DFT results

FeB-type titanium monosilicide [Pnma], -1.5% [001] uniaxial strain by DFT-PBE -> distance from silicon to the furthest atom in its first coordination sphere 2.755 Å, avg. transverse strain ε_T 0.344 %
SiGe [Cm], biaxial ε_∥ = -3%, (010) plane by DFT-PBEsol -> distance from silicon to the furthest atom in its first coordination sphere 2.394 Å, (010) out-of-plane strain 1.844 %
Sn3GeSi2N8 [Imm2], biaxial ε_∥ = -0.8%, (010) plane by DFT-PBEsol -> distance from silicon to the furthest atom in its first coordination sphere 2.031 Å, (010) out-of-plane strain 0.435 %
Ti2SiGe [Pmmm], at 10 GPa by DFT-PBE -> distance from silicon to the furthest atom in its first coordination sphere 2.835 Å, dilatation ΔV/V -7.083 %
TiGeSi [C2/c], +1.5% [100] uniaxial strain by DFT-PBE -> distance from silicon to the furthest atom in its first coordination sphere 2.875 Å, avg. transverse strain ε_T -0.222 %
open-framework silicon (Si24) [Cmcm], -3.6% [010] uniaxial strain by DFT-PBE -> distance from silicon to the furthest atom in its first coordination sphere 2.397 Å, avg. transverse strain ε_T 0.838 %
Li2BeSiO4 [C2221], -1% biaxial strain in the (001) plane by DFT-PBEsol -> distance from silicon to the furthest atom in its first coordination sphere 1.647 Å, (001) out-of-plane strain 0.840 %
SnGe2SiO8 [Pmmm], +1% [010] uniaxial strain by DFT-PBE -> distance from silicon to the furthest atom in its first coordination sphere 1.882 Å, avg. transverse strain ε_T -0.131 %
tungsten titanium silicide (WTi3Si4) [Pm], -0.5% [100] uniaxial strain by DFT-PBEsol -> distance from silicon to the furthest atom in its first coordination sphere 2.716 Å, avg. transverse strain ε_T 0.137 %
Sn4SiGe3 [Cm], -3% biaxial strain in the (001) plane by DFT-PBEsol -> distance from silicon to the furthest atom in its first coordination sphere 2.563 Å, (001) out-of-plane strain 2.358 %
GeSiO4 [C222_1], biaxial ε_∥ = -1%, (010) plane by DFT-PBEsol -> distance from silicon to the furthest atom in its first coordination sphere 1.630 Å, (010) out-of-plane strain 0.267 %
Ni8Ge3Si5 [Pm], biaxial ε_∥ = -1.5%, (001) plane by DFT-PBEsol -> distance from silicon to the furthest atom in its first coordination sphere 2.686 Å, (001) out-of-plane strain 1.562 %
SiGe3O8 [C2], -0.8% biaxial strain in the (010) plane by DFT-PBE -> distance from silicon to the furthest atom in its first coordination sphere 1.635 Å, (010) out-of-plane strain 0.363 %
hafnium nickel silicide (Hf2Ni3Si4) [Cmce], biaxial ε_∥ = +2%, (001) plane by DFT-PBE -> distance from silicon to the furthest atom in its first coordination sphere 2.849 Å, (001) out-of-plane strain -1.369 %
iridium nickel silicide (IrNi3Si4) [Pm], biaxial ε_∥ = -0.75%, (010) plane by DFT (r2SCAN) -> distance from silicon to the furthest atom in its first coordination sphere 2.690 Å, (010) out-of-plane strain 1.007 %
GeSi2O6 [C222], -1.5% [001] uniaxial strain by DFT-PBEsol -> distance from silicon to the furthest atom in its first coordination sphere 1.619 Å, avg. transverse strain ε_T 0.650 %
HfMoSi [Pnma] by DFT-PBEsol -> distance from silicon to the furthest atom in its first coordination sphere 2.875 Å
Pt3NiSi4 [Pm], +2% biaxial strain in the (001) plane by DFT-PBE -> distance from silicon to the furthest atom in its first coordination sphere 2.806 Å, (001) out-of-plane strain -1.882 %
TaGeSi [Fdd2], +1% [100] uniaxial strain by DFT (r2SCAN) -> distance from silicon to the furthest atom in its first coordination sphere 3.311 Å, avg. transverse strain ε_T -0.216 %
SnSi3O8 [P2/m], biaxial ε_∥ = -1.6%, (001) plane by DFT-PBEsol -> distance from silicon to the furthest atom in its first coordination sphere 1.811 Å, (001) out-of-plane strain 1.616 %
Si2CN4 [Aea2], +2% biaxial strain in the (001) plane by DFT-PBE -> distance from silicon to the furthest atom in its first coordination sphere 1.765 Å, (001) out-of-plane strain -1.086 %
titanium zirconium niobium silicide (TiZr2NbSi4) [Pmmm], biaxial ε_∥ = -2.4%, (001) plane by DFT-PBEsol -> distance from silicon to the furthest atom in its first coordination sphere 3.037 Å, (001) out-of-plane strain 2.520 %
titanium tantalum silicide (TiTa2Si6) [C222], -2% [010] uniaxial strain by DFT-PBE -> distance from silicon to the furthest atom in its first coordination sphere 2.826 Å, avg. transverse strain ε_T 0.291 %
platinum palladium nickel silicide (Pt2PdNiSi4) [Pm], biaxial ε_∥ = -2.4%, (100) plane by DFT-PBE -> distance from silicon to the furthest atom in its first coordination sphere 2.877 Å, (100) out-of-plane strain 2.625 %